1. Zn2Au9Sc3 (space group Immm, No. 71): r2SCAN meta-GGA spectral reflectance R(λ) at 450 nm 47 %, spectral reflectance R(λ) at 550 nm 55 %, spectral reflectance R(λ) at 633 nm 63 %, spectral reflectance R(λ) at 650 nm 64 %
2. UHo3Tl3S8 (space group R-3m, No. 166): r²SCAN+rVV10 ab-plane hole mass 9.7 mₑ, effective mass of holes in the c direction 9.9 mₑ
3. ZnNbHf2 (space group P4/mmm, No. 123): r2SCAN meta-GGA mean atoms-in-molecules (AIM) charge on Hf 0.82 e, mean atoms-in-molecules (AIM) charge on Nb -0.61 e, mean atoms-in-molecules (AIM) charge on Zn -1.03 e
4. Rh5TaTi4 (space group P4/mmm, No. 123): r2SCAN meta-GGA minimum Ti–Rh interatomic distance 2.62 Å, minimum Ta–Rh interatomic distance 2.84 Å
5. Rh2(SO4)3 (rhodium sulfate) (space group R-3, No. 148): r2SCAN meta-GGA in-plane electron effective mass m*ab 5.6 mₑ, me* along c 6.0 mₑ
6. Mn2CoTe4 (space group C2/m, No. 12): r2SCAN meta-GGA N_3d(EF) of Co in states/(eV·Co atom) 0.35, N_3d(EF) of Mn in states/(eV·Mn atom) 0.15, N_5s(EF) of Te in states/(eV·Te atom) 0.011, N_5p(EF) of Te in states/(eV·Te atom) 0.44
7. OsMnEuP2 (space group I-4m2, No. 119): r2SCAN meta-GGA 5d orbital population per Eu atom (occupied states) 1.8, 4f orbital population per Eu atom (occupied states) 6.8, EF-referenced center of mass of the occupied Eu 4f partial DOS -0.50 eV, 3d orbital population per Mn atom (occupied states) 5.7, EF-referenced center of mass of the occupied Mn 3d partial DOS -3.06 eV, 5d orbital population per Os atom (occupied states) 7.1
8. AuZn3 (space group Pm-3n): r2SCAN meta-GGA color coordinate L* 86, color coordinate a* -1, yellowness (b*) -3, CIELAB chroma C* 3